LC-ωPBE predicts that CsRbHCl (R3m) (-0.8% biaxial strain in the (0001) plane) (remark: without LO-TO splitting) has a top optical phonon of 567 cm⁻¹.
PBEsol+DMFT gives Cu2Ni (Cmcm) (on the lattice of Cu2Al) a largest lasting moment of a d shell in the paramagnet of 0.272 μB, a largest instantaneous moment of a d shell of 0.995 μB and a mass enhancement of the quasiparticles of 1.835.
r2SCAN+SOC gives NaICl$_{2}$ (P6$_{3}$/mmc) a calculated band gap of 1.27 eV.
r2SCAN meta-GGA gives LiAsSe$_{2}$ (R3m) a hole mass (harmonic mean over directions) of 0.467 m_e.